Computed values

* monoclinic HfO2(010) between TiN(001) electrodes, added O atom (bonded to 3 Hf at 2.10 to 2.20 Å and 1 Ti at 2.16 Å; 2.1 Å into the monoclinic HfO2(010) from the electrode's outer plane) at interstitial O (2.1 Å into the monoclinic HfO2(010) from the electrode's outer plane) in a stack: PBEsol ΔSCF on r²SCAN geometries (remark: atoms' shifts narrowly missed their lab check; one small model of the interface; the stack has a lower, rebuilt form; includes a wider rearrangement of the stack; atoms move off their sites; the shift's zero is unsure by a few tenths of an eV) ΔEB(O 1s) with respect to the mean EB 3 to 5.5 Å from the metal in monoclinic HfO₂(010) without the defect 0.21 eV, initial-state O 1s binding-energy shift with respect to the mean peak position 3–5.5 Å from the metal in monoclinic HfO₂(010) without the defect 0.40 eV, final-state part of the O 1s CLS vs. the mean line in pristine m-HfO₂(010) at 3–5.5 Å from the metal -0.19 eV
* the reaction SiBr3CH3* → SiBr2CH3* + Br* on Si-terminated TiSi(210) (axes b < c < a): harmonic transition-state theory on optB88-vdW//rev-vdW-DF2 (remark: the same calculation in rev-vdW-DF2 missed its lab check on barriers) log10(kf/s⁻¹) at 200 °C 10.4, log10(kf/s⁻¹) at 300 °C 10.8, log10(kf/s⁻¹) at 400 °C 11.0, log10 of the backward rate constant in site⁻¹ s⁻¹ at 300 °C and unit coverages -3.9, log10 of the reaction probability per incident gas molecule at 300 °C 0.0
* tetragonal WSi₂ in I4/mmm, #139, C11b structure, under a constant hydrostatic pressure of 8 GPa, in shear on (110) along [1-11], other stresses relaxed, stress and strain counted from the hydrostatic state: r²SCAN shortest W–Si bond length at peak stress among bonds present in the unstrained crystal 2.51 Å, maximum W–Si bond length at peak stress (bonds as defined in the unstrained crystal) 2.91 Å, smallest silicon–silicon separation at maximum stress between atoms that were neighbours at zero strain 2.5 Å, max. Si-Si interatomic distance at max. stress (zero-strain neighbor list) 2.93 Å
* atomic H adsorbed on Al/Ni-terminated NiAl(110) precovered with 3.7 (Cp) per nm², 1.64 nm² cell: optB88-vdW//rev-vdW-DF2 (remark: the same calculation in rev-vdW-DF2 missed its lab check on clean surfaces) formation energy relative to H₂(g) -0.22 eV
* amorphous SiOₓ with x = 1.75 (modelled as Si40O70), reaction Si-Si + HF → Si-F + H-Si of one molecule with one Si-Si bond, at one 2.29 Å bond picked for a low transition state, with the attacked Si bonded to 3 O and 1 Si, and the leaving Si to 3 O and 1 Si at angles of 100°, 109° and 120° to the bond: transition-state theory on r²SCAN+rVV10 (remark: not checked against measurements; the glass is a bond-switching model; other bonds change too; no tunnelling or back reaction) decadic logarithm of the kinetic prefactor in s⁻¹ with the zero-point vibrational term at 25 °C 14.6, decadic logarithm of the rate coefficient in s⁻¹ for a molecule in the site neighbouring the bond at 400 °C 6.1, log10 of the number of reactions per bond per second at 400 °C when equilibrated with the gas at 1 bar -2.4, decadic logarithm of the kinetic prefactor in s⁻¹ with the zero-point vibrational term at 400 °C 13.7, decadic logarithm of the rate coefficient in s⁻¹ for a molecule in the site neighbouring the bond at 900 °C 9.0, log10 of the number of reactions per bond per second at 900 °C when equilibrated with the gas at 1 bar 1.1
* cristobalite-like GeSe₂ in I-42d, #122, bromine substituting for selenium: r²SCAN+rVV10 with HSE06 band edges (remark: this method missed its lab check on levels) zero-phonon energy for hole capture at a centre of charge -1 1.33 eV, structural relaxation energy after a defect of charge -1 captures a hole 0.36 eV, average vibrational quantum for hole capture by a center of charge -1 22 meV, classical energy barrier for hole capture by multiphonon emission at charge -1 0.66 eV, FWHM at 300 K of the luminescence from hole capture by a centre of charge -1 0.33 eV
* HNMe2 adsorbed on amorphous Si3N4 with 4.3 NH2 and 4.3 NH per nm², coverage 0.86 per nm², intact: r²SCAN+rVV10 (remark: one small patch, and a learned potential made the glass; the surface is metastable, as it has a lower form) net atoms-in-molecules (Bader) charge on the adsorbate -0.01 e, VL shift upon adsorption -0.29 eV
* the gas-phase reaction Cu(dmap)2 → CuH(dmap) + CH3N(CH3)CH2C(CH3)O, dmap: 1-dimethylamino-2-propoxide: r²SCAN+rVV10//PBE0-D3(BJ) (remark: not checked against measurements) reaction enthalpy at 298 K 201.8 kJ mol⁻¹
* splitting of Mo(PF₃)₅* into Mo(PF₃)₄* and PF₃* on the tetragonal MoSi₂(112) surface with silicon as the outermost layer: harmonic transition-state theory on RPBE//rev-vdW-DF2 (remark: the surface itself rearranges) log10 of the backward rate constant in site⁻¹ s⁻¹ at 300 °C and unit coverages 9.5
* amorphous Ti36W54N10, melt-quenched: r²SCAN on PBEsol geometries (remark: its elements have begun to separate, so it may depend on the cell's size; a learned potential made the glass) rough relative contribution of titanium to the PDOS at the Fermi level 43 %, rough relative contribution of tungsten to the PDOS at the Fermi level 56 %, rough relative contribution of nitrogen to the PDOS at the Fermi level 1 %
* isolated system of one neutral arsenic atom and one neutral osmium atom, lowest electronic state found, head-on collision, by centre-of-mass energy: scalar-relativistic ωB97M-V (remark: not checked against measurements; lacks spin-orbit coupling, which matters here) r_min at 1 eV 1.757 Å, r_min at 3 eV 1.696 Å, r_min at 10 eV 1.569 Å, r_min at 30 eV 1.389 Å, r_min at 100 eV 1.141 Å, r_min at 300 eV 0.906 Å
* InGaZnO₄ (amorphous, quench rate = 270 K/ps), O atom (bonded to 2 Ga and 1 Zn; 2.58 Å from the defect) at an O vacancy (charge +2; the missing O was bonded to 2 In, 1 Ga and 1 Zn; nearest metals In at 2.3 Å, Zn at 2.5 Å, In at 3.0 Å, Ga at 3.3 Å and Ga at 3.4 Å): HSE06 on r²SCAN geometries (remark: such values missed their lab check; a learned potential made the glass; includes a lasting rearrangement of the glass) NQCC C_Q for ¹⁷O 5.52 MHz
* triclinic HfZrO₄ in P-1, #2, silicon substituting for oxygen, an ordered alloy, on the 2i site with 1 Hf + 2 Zr + 1 O neighbours at a mean 2.20 Å: HSE highest stable charge state 6 e, lowest value of q among the stable charge states -2 e
* isolated system of one neutral hafnium atom and one neutral rhenium atom, lowest electronic state found, spin-unrestricted: scalar-relativistic r²SCAN (remark: spin-contaminated, so the true ground state's may differ) number of excess majority-spin electrons at a distance of 0.45 Å 1, number of excess majority-spin electrons at a distance of 0.5 Å 1, number of excess majority-spin electrons at a distance of 2 Å 1
* gas-phase reaction PdCp2 → PdCp + Cp: ωB97M-V//PBE0-D3(BJ) (remark: not checked against measurements; unsure, as CCSD(T) disagrees; a ground state's spin is unsure; a structure keeps a stray imaginary mode) BDE_298 232.1 kJ mol⁻¹, Gibbs free energy change of the reaction at 298 K and 1 bar 175 kJ mol⁻¹, Gibbs free energy change of the reaction at 500 K and 1 bar 134 kJ mol⁻¹, Gibbs free energy change of the reaction at 700 K and 1 bar 94 kJ mol⁻¹
* single silver solute atom on a substitutional site 1.8 Å below the (100) surface of iridium: rev-vdW-DF2 (remark: the real surface reconstructs, unlike this one) vertical offset of Ag above the highest atoms of the clean substrate -1.89 Å, Ag offset from the lattice site 0.06 Å, d_min(Ag–Ir) 2.72 Å, Bader effective charge of Ag 0.18 e, Δr_max (host atoms) 0.05 Å
* a-GaZnO (Ga:Zn = 1:2), O atom (bonded to 4 Zn; 3.61 Å from the defect) at interstitial H (charge -1; as a hydroxyl; nearest metals Zn at 2.5 Å, Zn at 2.7 Å, Zn at 2.8 Å, Ga at 2.9 Å and Ga at 3.0 Å): LAK on r²SCAN geometries (remark: such values missed their lab check; a learned potential made the glass; it may ionize in a larger cell; metals trap two of the electrons, and in HSE06 such forms are almost never as stable as charge +1) NQCC C_Q for ¹⁷O 1.56 MHz
* gas-phase dissociative ionization e⁻ + SiMe2(OSiMe3) → SiMe(OSiMe3)⁺ + CH3 + 2 e⁻: r²SCAN-D4//ωB97X-D3(BJ) (remark: not checked against measurements) thermochemical threshold Eth(0 K) 9.68 eV
* alpha-quartz SiO₂ in P3₂21, #154, boron substituting for silicon, charge +1, spin 1, about C2 symmetry, nucleus: Si with 4 O at 1.60 to 1.66 Å, 3.55 Å from the atom with the most spin, mean of 2 alike: PBEsol on HSE06 geometries (remark: a lower, rearranged state exists; HSE06, which gave the structure, may spread the hole too far; the isotropic part lacks core polarization) ²⁹Si isotropic hf coupling (Axx + Ayy + Azz)/3 1.31 MHz, silicon-29 dipolar hyperfine coupling constant (A∥ − A_iso)/2 -0.60 MHz
* AlHMe2 adsorbed on bare Si(100), with buckled dimers (p(2×2)), coverage 0.85 per nm², reacted: split into AlCH4 (on Si) and CH3 (on Si), 1 Al-C bond opened: ωB97M-V//r²SCAN+rVV10 (remark: the same calculation in r2SCAN+rVV10 missed its lab check; counts from the monomer, though the vapour can be largely dimers; other products may be lower) reactive adsorption energy relative to the gas-phase molecule (negative = exothermic) -3.00 eV
* isolated system of one neutral rubidium atom and one neutral tin atom, lowest electronic state found, head-on collision, by centre-of-mass energy: scalar-relativistic CCSD(T) (remark: not checked against measurements) r_min at 1 eV 2.447 Å, r_min at 3 eV 2.225 Å, r_min at 10 eV 1.870 Å, r_min at 30 eV 1.548 Å, r_min at 100 eV 1.210 Å, r_min at 300 eV 0.937 Å
* tetragonal Pd₅CdSe in P4/mmm, #123, r2SCAN structure: HSE06 + Boltzmann transport with a constant relaxation time (remark: the same calculation in r2SCAN missed its lab check on Hall coefficients for a constant mean free path; a component's sign depends on the scattering that is assumed) low-field ordinary Hall constant at 295 K for a field applied along the a direction (positive if hole-like) 5.83 ×10⁻¹⁰ m³/C, low-field ordinary RH (295 K, H ∥ c) -0.188 ×10⁻¹⁰ m³/C, orientation-averaged normal Hall coefficient at 295 K (low field, negative for n-type conduction) 3.83 ×10⁻¹⁰ m³/C
* clean AlAs(110), reaction Sn (adatom) + Al (top layer) → Sn (top layer) + Al (adatom) (an adatom's exchange into the top layer), 1.36 nm² cell: r²SCAN+rVV10 (remark: not checked against measurements; a structure isn't fully relaxed) activation energy Ea 1.63 eV, reverse barrier 0.98 eV
* initially clean (10-10) surface of AlN after 2.2 N per nm² have each been replaced by 3 Cl, removal of one surface atom as AlCl3(g), 0.93 nm² cell: RPBE//r²SCAN+rVV10 (remark: not checked against measurements; an upper bound) energy cost of removal at the easiest site found, with any ligands abstracted from the surface 3.49 eV
* wurtzite GaN in P63mc, Pt on Ga's site, net spin 1 μB at charge +2 and 2 μB at charge +1: HISS (remark: this method missed its lab check) charge-state transition level (2+/1+) referenced to the VBM 0.56 eV, charge-state transition level (2+/1+) under the CBM 3.50 eV
* the reactant complex of the gas-phase reaction HfCpCl3 + SiH(NH2)3 → HfHCl3 + Si(NH2)3(cyclo[CHCHCHCHCH]), singlet; second reactant: a molecular model of a hydride on nitride; surface modeled: silicon nitride: PW6B95-D3(BJ)//ωB97X-D3(BJ) (remark: not checked against measurements) enthalpy relative to the separated reactants at 298 K -75.7 kJ mol⁻¹
* O/TiN(111) (1 ML in bulk-continuation N sites, 1/3 of the O present as OH), N atom (in C8H27MoN4; bonded to 2 C and Mo) of reacted Mo(NMe2)4 (turned into C8H27MoN4 (with H3 from the slab, on O)), coverage 1.08 per nm²: r²SCAN ΔSCF on r²SCAN+rVV10 geometries (remark: its lab check passed, but had no case like this; an idealized termination; other products may be lower) N 1s core-level shift excluding final-state screening, relative to the same line of the substrate 0.70 eV
* CO2 adsorbed on Ru/Si-terminated CsCl-type RuSi(110): RPBE//rev-vdW-DF2 (remark: the same calculation in rev-vdW-DF2 missed its lab check) binding energy to the surface (negative if bound) 0.09 eV, formation energy w.r.t. H₂O(g) + CH₄(g) + H₂(g) 2.11 eV
* beta-Ga₂O₃ in C2/m, #12, oxygen interstitial, charge +1, at a 3-fold site of O, C1 symmetry: r²SCAN length of the defect's O-O bond 1.335 Å, net spin magnetic moment 1 μB
* the reaction Al(N(CH3)2)2* → Al(N(CH3)2)* + N(CH3)2* on Al-terminated Al3Ti(110): r²SCAN+rVV10//rev-vdW-DF2 (remark: this method puts whole depositions too far uphill) ΔrE for separately adsorbed species 0.65 eV
* Ru(0001) (clean surface), bis(cyclopentadienyl)nickel adsorbed, 1.01 nm² cell: transition-state theory on r²SCAN+rVV10 (remark: crowded by its periodic images; the adsorbed molecule has a nearly broken bond) activation energy for molecular desorption from the Arrhenius equation at 250 °C 4.04 eV, base-10 logarithm of the Arrhenius A factor for non-dissociative desorption in s⁻¹ at 250 °C 18.6, common logarithm of k_des in s⁻¹ for the molecularly adsorbed species leaving intact at 150 °C -29.5, common logarithm of k_des in s⁻¹ for the molecularly adsorbed species leaving intact at 250 °C -20.2, common logarithm of k_des in s⁻¹ for the molecularly adsorbed species leaving intact at 350 °C -14.0, common logarithm of k_des in s⁻¹ for the molecularly adsorbed species leaving intact at 450 °C -9.5
* polar orthorhombic (Pca21) ZrO2 with Al on 3.12% of the cation sites, Sc on 3.12% of the cation sites and compensating vacancies on 1.56% of the O sites, stress-free, one quasi-random Zr30AlScO63 cell, uniform polarization reversal with oxygen crossing the cation planes, through Pbcm: r²SCAN+rVV10 mean anion displacement relative to the cations 0.727 Å, effective charge per anion over the polarisation reversal path -2.01 e